First-principles data

Q: What does PET-OMat-S+D3(BJ) (machine-learned potential) give for Al₂AsP (P4̄m2, No. 115)?
A: The enthalpy of mixing ΔH_mix from the F4̄3m end members AlP and AlAs is 5.660 meV atom⁻¹.